Simulation summary

crystal  case  method  remark  initial-state Zn 1s binding-energy shift (relative to its element's mean in the defect-free film) [eV]  initial-state Zn 1s binding-energy shift (relative to the same atom without the defect) [eV]
amorphous InGaZnO4 of low density (4.75 g/cm³)  Zn atom (bonded to 4 O; 2.47 Å from the defect) at interstitial H (charge -1; as a hydroxyl; nearest metals Ga at 2.3 Å, Zn at 2.5 Å, Ga at 2.7 Å, Ga at 2.8 Å and Zn at 3.0 Å)  DFT-r2SCAN  not checked against measurements; a learned potential made the glass; it may ionize in a larger cell; metals trap two of the electrons, and in HSE06 such forms are almost never as stable as charge +1; includes a lasting rearrangement of the glass; without the cell's charged background, about 0.2 eV higher per unit of positive charge; with the core hole its sign may differ  -0.97  -0.34